Calculated properties

At the HSE06 on r2SCAN geometries level, an O atom (bonded to 2 In and 1 Ga at 1.97 to 2.08 Å) in amorphous-phase InGaZnO4 (sample 2, generated by quenching, no defect introduced) (remark: such values missed their lab check; a learned potential made the glass) shows a quadrupole coupling C_Q of ¹⁷O of 3.65 MHz.